Calculated properties

compound & space group & case & method & result \\
\hline
β-Ga2O3 & C2/m & Vac_Ga defect, charge -1, spin 1, on the Ga site with 4 O at a mean 1.84 Å, about C2h symmetry, nucleus: Ga with 4 O at 1.82 to 1.88 Å, 3.24 Å from the atom with the most spin, mean of 4 alike & HSE06 & quadrupole coupling eQVzz/h of ⁶⁹Ga 15.5 MHz; field-gradient asymmetry η 0.59; net spin on the atom (in its Voronoi cell) -0.001 electrons \\
wurtzite GaN & P63mc & Sn on Ga's site next to a vacancy of Ga, charge -1, spin 1/2, about C1 symmetry, nucleus: Ga with 4 N at 1.95 Å, 3.48 Å from the atom with the most spin & r2SCAN on HSE06 geometries & quadrupole coupling eQVzz/h of ⁶⁹Ga 2.13 MHz; net spin on the atom (in its Voronoi cell) -0.002 electrons \\
InGaZnO4 & P2/m & nearest-neighbor N_O–Al_Zn pair, Ga and Zn ordered in rows, charge +1, spin 1/2, on the O site with 2 Ga and 2 Zn at a mean 2.03 Å, about Cs symmetry, nucleus: Ga with 4 O at 1.87 to 2.17 Å and 1 N at 1.96 Å, 1.96 Å from the atom with the most spin, mean of 2 alike & PBEsol on HSE06 geometries & quadrupole coupling eQVzz/h of ⁶⁹Ga 11.7 MHz; net spin on the atom (in its Voronoi cell) -0.006 electrons \\